Computed values

ωB97X-D3(BJ) gives gaseous Co(CO)2(NO)⁺ (doublet, cation of: dicarbonyl(nitrosyl)cobalt) a zero-point energy of 0.612 eV, a lowest harmonic wavenumber of 35 cm-1 and a highest harmonic wavenumber of 2313 cm-1.
r2SCAN meta-GGA gives cubic MgIn$_3$ in Pm$\bar{3}$m, cubic (cell and coordinates from the r²SCAN meta-GGA) a mean Fermi velocity of 15.1 ×10⁵ m/s.
ωB97X-D3(BJ) predicts that gaseous MnCp(OH) (name: (cyclopentadienyl)(hydroxo)manganese) has a shortest Mn-C distance (center to ligand) of 2.354 Å, a longest Mn-C distance (center to ligand) of 2.366 Å, a Mn-O distance of 1.847 Å and a Cp-Mn-O angle of 174 degrees.
r2SCAN meta-GGA predicts that cubic Au in Fm$\bar{3}$m, cubic ([100] tensile deformation with full transverse and shear relaxation) (remark: past the first instability in r2SCAN) has a transverse strain (perpendicular to the load and to [010], at 10% tensile strain) of -3.8 %, a transverse strain (perpendicular to the load and to [010], at 12.5% tensile strain) of -4.4 %, a transverse strain (perpendicular to the load and to [010], at 15% tensile strain) of -5.0 %, a transverse strain (perpendicular to the load and to [010], at 17.5% tensile strain) of -5.5 %, a transverse strain (perpendicular to the load and to [010], at 20% tensile strain) of -5.9 % and a transverse strain (perpendicular to the load and to [010], at 22.5% tensile strain) of -6.3 %.
RPBE//rev-vdW-DF2 gives the reaction Ru(acac)* + O* → Ru* + CH3C(O)2CHC(CH3)O* on Ru(0001) (acac: acetylacetonate) (remark: this method puts whole depositions too far uphill) a reaction energy (each species adsorbed separately) of 1.66 eV.
r2SCAN+rVV10 predicts that the reaction GeH2* → Ge* + H2(g) (elimination from an adsorbed fragment; the group's H leaves with one of its own H atoms) bridging neighbouring atoms of two dimers in one row (Si and Si) on Si(001)-(2×1) with all other surface sites capped by H (2.36 nm² surface cell) (remark: not checked against measurements) has a reaction energy (to the separated products) of 0.67 eV, a reaction energy (to the adsorbed products, before desorption) of 0.65 eV and a desorption energy of the gaseous product of 0.02 eV.
r2SCAN meta-GGA gives a Zn atom (bonded to 4 O; 3.99 Å from the defect) at interstitial H (charge -1; as a hydroxyl; nearest metals Ga at 2.4 Å, Zn at 2.6 Å, In at 2.8 Å, In at 2.9 Å and Ga at 3.2 Å) in a-In–Ga–Zn–O with cation ratio In:Ga:Zn = 1:4:1 (remark: not checked against measurements; a learned potential made the glass; metals trap two of the electrons, and in HSE06 such forms are almost never as stable as charge +1; without the cell's charged background, about 0.2 eV higher per unit of positive charge; with the core hole its sign may differ) an initial-state Zn 1s binding-energy shift (relative to its element's mean in the defect-free film) of 0.30 eV and an initial-state Zn 1s binding-energy shift (relative to the same atom without the defect) of -0.07 eV.
r2SCAN meta-GGA predicts that interstitial N next to interstitial H ($\mathrm{N_{i}}$–$\mathrm{H_{i}}$) in monoclinic HfO$_2$ (charge 0, atom: O with 1 N at 1.49 Å and 3 Hf at 2.18 to 2.21 Å, 1.5 Å from the defect) has a Bader charge of O (ground state) of -0.88 e and a change in the Bader charge of O (from the perfect crystal) of 0.41 e.